Within RPBE, Co diffusion along the Σ11 (113)[1-10] symmetric tilt grain boundary in fcc Ir (remark: the same calculation in r2SCAN missed its lab check) is found to have a substitutional Co energy relative to the most stable Co site there of 0.00 eV and an energy of the Co–vacancy pair on the Ir lattice sites above the Co ground-state configuration there of 1.35 eV.